{"compound": "hafnium antimonide Hf₅Sb₄", "space_group": "I4/m, no. 87", "method": "r²SCAN", "energy of formation [eV/atom]": -0.49}
{"compound": "manganese mercury selenide MnHg₃Se₄", "space_group": "P4̄3m, no. 215", "system": "FM state", "method": "HSE", "remark": "doubtful", "theoretical band gap [eV]": 0.26}